Calculated properties

Ag1 K1 Se1 [P63/mmc, hexagonal], element: K; PBEsol, harmonic; K RMS thermal displacement per Cartesian direction at 298 K from PBEsol 0.148 Å